Calculated properties

Task: estimate the DFT-r2SCAN result for Si on Zr's site next to interstitial O in monoclinic ZrO2 (P21/c) (charge 0, at a 3-fold site of O, C1 symmetry, atom: the defect's O, with 1 O, 1 Si and 1 Zr as neighbours) (remark: the structure may be metastable in r2SCAN).
Answer: on-site force constant along the stiffest axis (all other atoms fixed) 33.0 eV/Å², on-site force constant along the intermediate principal axis (all other atoms fixed) 15.9 eV/Å² and self-force constant along the softest principal axis with the rest of the lattice frozen 5.02 eV/Å²